Computed values

## α-cristobalite SiO2(101) with 4.9 single silanols per nm², N atom (in C6H17N3Sn; bonded to 2 C and Sn; accepting an H bond from O; one of 3 alike) of the adsorbed product of the step O-Sn(NMe2)3* + H → O-Sn(NMe2)2(NMeCH2)* + H2 (earlier: Sn(NMe2)4 binds at O-H and loses NMe2 as HNMe2), coverage 0.61 per nm²
r2SCAN+rVV10 results
remark: the product may have lower forms
shortest bond length N-C: 1.46 Å
longest bond length N-C: 1.47 Å
bond length N-Sn: 2.04 Å
hydrogen-bond length from H to its acceptor (accepted from O): 1.94 Å
height above the adsorbate-free surface's top heavy atom: 1.7 Å

## Si$_{0.5}$Ge$_{0.5}$(100)-(2×1):H with one H per dimer atom, N atom (in C6H18N3Zr; bonded to 2 C and Zr; one of 3 alike) of the adsorbed product of the step Si-H* + Zr(NMe2)4 → Si-Zr(NMe2)3* + HNMe2, coverage 0.82 per nm²
r2SCAN+rVV10 results
remark: one random arrangement of the alloy; the product may have lower forms
shortest bond length N-C: 1.44 Å
longest bond length N-C: 1.45 Å
bond length N-Zr: 2.02 Å
height above the adsorbate-free surface's top heavy atom: 3.1 Å

## gaseous ethyldimethylamine (NEtMe2), N atom (bonded to 3 C), isolated molecule
r2SCAN+rVV10 results
shortest bond length N-C: 1.45 Å
longest bond length N-C: 1.46 Å

## clean Ir(111) surface, N atom (bonded to 2 C and Ti) of intact adsorbed Ti(NMe2)4, coverage 0.98 per nm²
r2SCAN+rVV10 results
shortest bond length N-C: 1.44 Å
longest bond length N-C: 1.45 Å
bond length N-Ti: 1.99 Å
height above the adsorbate-free surface's top heavy atom: 4.5 Å

## hydroxylated m-ZrO$_2$(-111) at a bridging OH coverage of 4.5 nm⁻², N atom (in C12H33HfN4; bonded to 2 C and Hf, and to Zr of the surface) of reacted Hf(NEtMe)4 (turned into C12H33HfN4 (with H from the slab, on O and Zr)), coverage 0.75 per nm²
r2SCAN+rVV10 results
remark: other products may be lower
shortest bond length N-C: 1.47 Å
longest bond length N-C: 1.48 Å
bond length N-Hf: 2.27 Å
bond length N-Zr (to the surface): 2.37 Å
height above the adsorbate-free surface's top heavy atom: 0.9 Å

## Ru(0001) slab with H adatoms in threefold fcc sites at full monolayer coverage, N atom (bonded to 3 C; one of 2 alike) of intact adsorbed 1,3-dimethylimidazol-2-ylidene, coverage 0.99 per nm²
r2SCAN+rVV10 results
remark: at best metastable, as a reacted form is lower
shortest bond length N-C: 1.38 Å
longest bond length N-C: 1.45 Å
height above the adsorbate-free surface's top heavy atom: 3.6 Å

## adsorbate-free (111) surface of CoSi$_2$ with Si/Co/Si as its top three atomic layers, N atom (bonded to 2 C and Si, and to Si of the surface) of intact adsorbed SiH3(NEt2), coverage 0.91 per nm²
r2SCAN+rVV10 results
remark: at best metastable, as a reacted form is lower
shortest bond length N-C: 1.51 Å
longest bond length N-C: 1.52 Å
bond length N-Si: 1.82 Å
bond length N-Si (to the surface): 2.07 Å
height above the adsorbate-free surface's top heavy atom: 2.2 Å

## clean Mo(110) surface, N atom (bonded to 2 C and Hf, and to Mo of the surface; one of 3 alike) of intact adsorbed HfCp(NMe2)3, coverage 0.89 per nm²
r2SCAN+rVV10 results
shortest bond length N-C: 1.46 Å
longest bond length N-C: 1.47 Å
bond length N-Hf: 2.21 Å
bond length N-Mo (to the surface): 2.29 Å
height above the adsorbate-free surface's top heavy atom: 2.4 Å

## hydroxylated m-HfO$_2$(-111) slab with 2.3 singly coordinated and 2.3 bridge-bonded OH groups per nm² of surface, N atom (in C9H24HfN3; bonded to 2 C and Hf) of the adsorbed product of the step O-H* + Hf(NEtMe)4 → O-Hf(NEtMe)3* + HNEtMe, coverage 0.76 per nm²
r2SCAN+rVV10 results
remark: the product may have lower forms
shortest bond length N-C: 1.45 Å
longest bond length N-C: 1.46 Å
bond length N-Hf: 2.06 Å
height above the adsorbate-free surface's top heavy atom: 2.9 Å

## pristine RuAl(110), N atom (in C4H12N2Si; bonded to 2 C and Si) of reacted SiH2(NMe2)2 (split into C4H12N2Si (on Al and Ru) and 2 × H (on Ru)), coverage 1.00 per nm²
r2SCAN+rVV10 results
remark: other products may be lower
shortest bond length N-C: 1.45 Å
longest bond length N-C: 1.46 Å
bond length N-Si: 1.73 Å
height above the adsorbate-free surface's top heavy atom: 3.3 Å

## Al$_2$O$_3$ (amorphous, 7.2 surface OH per nm²), N atom (bonded to 2 C and Mo, and to Al of the surface) of intact adsorbed Mo(NMe2)4, coverage 0.90 per nm²
r2SCAN+rVV10 results
remark: one small patch, and a learned potential made the glass; the surface is metastable, as it has a lower form; at best metastable, as a reacted form is lower
shortest bond length N-C: 1.47 Å
longest bond length N-C: 1.48 Å
bond length N-Mo: 2.18 Å
bond length N-Al (to the surface): 1.99 Å
height above the adsorbate-free surface's top heavy atom: 0.1 Å

## bare TiO$_2$ anatase (101) surface, N atom (in C2H6N; bonded to 2 C, and to Ti of the surface) of the adsorbed product of the step Hf(NMe2)4 → Hf(NMe2)3* + NMe2*, coverage 0.86 per nm²
r2SCAN+rVV10 results
remark: the product may have lower forms
shortest bond length N-C: 1.45 Å
longest bond length N-C: 1.46 Å
bond length N-Ti (to the surface): 1.95 Å
height above the adsorbate-free surface's top heavy atom: 1.4 Å

## pristine GaN(10-10), N atom (in C2H6N; bonded to 2 C, and to 2 Ga of the surface) of the adsorbed product of the step Hf(NMe2)4 → Hf(NMe2)3* + NMe2*, coverage 1.01 per nm²
r2SCAN+rVV10 results
remark: the product may have lower forms
shortest bond length N-C: 1.46 Å
longest bond length N-C: 1.47 Å
shortest bond length N-Ga (to the surface): 2.15 Å
longest bond length N-Ga (to the surface): 2.17 Å
height above the adsorbate-free surface's top heavy atom: 1.6 Å

## InGaZnO$_4$ (amorphous, 6.9 surface OH per nm²), N atom (bonded to 2 C and Ti, and to Ga of the surface) of intact adsorbed Ti(NMe2)4, coverage 0.86 per nm²
r2SCAN+rVV10 results
remark: one small patch, and a learned potential made the glass; the surface is metastable, as it has a lower form
shortest bond length N-C: 1.46 Å
longest bond length N-C: 1.47 Å
bond length N-Ti: 2.17 Å
bond length N-Ga (to the surface): 1.99 Å
height above the adsorbate-free surface's top heavy atom: 1.1 Å

## Si$_3$N$_4$(0001) (β phase, NH$_2$: 6.0 nm⁻², NH: 6.0 nm⁻²), N atom (in C4H15HfN4; bonded to 2 C and Hf; one of 2 alike) of the adsorbed product of the step N-Hf(NMe2)3* + N2H4 → N-Hf(NMe2)2(NHNH2)* + HNMe2 (earlier: Hf(NMe2)4 binds at N-H and loses NMe2 as HNMe2), coverage 0.67 per nm²
r2SCAN+rVV10 results
remark: the product may have lower forms
shortest bond length N-C: 1.44 Å
longest bond length N-C: 1.45 Å
bond length N-Hf: 2.06 Å
height above the adsorbate-free surface's top heavy atom: 3.0 Å

## pristine TiN(100), N atom (in C6H18HfN3; bonded to 2 C and Hf) of the adsorbed product of the step Hf(NMe2)4 → Hf(NMe2)3* + NMe2*, coverage 0.86 per nm²
r2SCAN+rVV10 results
remark: the program warned about the relaxation's electronic state; the product may have lower forms
shortest bond length N-C: 1.44 Å
longest bond length N-C: 1.46 Å
bond length N-Hf: 2.03 Å
height above the adsorbate-free surface's top heavy atom: 3.5 Å